{"compound": "isolated neutral Xe–Pb diatomic system", "system": "most stable electronic state found within the spin-unrestricted approach", "method": "scalar-relativistic r²SCAN", "⟨S²⟩ at 1.5 Å": 2.01, "⟨S²⟩ at 1.6 Å": 2.01, "⟨S²⟩ at 1.8 Å": 2.01, "⟨S²⟩ at 2 Å": 2.01, "⟨S²⟩ at 2.2 Å": 2.01, "⟨S²⟩ at 2.4 Å": 2.01}